Simulation summary

According to the study of doping limits (r2SCAN, against HSE06's band edges), chalcopyrite-type ZnGeP2 has a p-type doping limit above the VBM of -0.15 eV, an n-type Fermi-level limit below E_C of 0.23 eV and a lower of the n-type and p-type doping limits of -0.15 eV.